Simulation summary

## 4H-SiC [P63mc], Mg on Si's site next to Mg on Si's site, on the hexagonal site of Si and the quasi-cubic site of Si, net spin 5 μB at charge +1 and 4 μB at charge 0, in a metastable form at charge 0
HSE06 results
remark: the spin is unsure; such values missed their lab check
relaxation energy (charge +1, from the geometry of charge 0): 0.27 eV
Huang Rhys factor (charge +1, from the geometry of charge 0): 4.0
effective phonon energy (charge +1, along the +1/0 configuration coordinate): 56 meV
relaxation energy (charge 0, from the geometry of charge +1): 0.25 eV
Huang Rhys factor (charge 0, from the geometry of charge +1): 3.4
effective phonon energy (charge 0, along the +1/0 configuration coordinate): 62 meV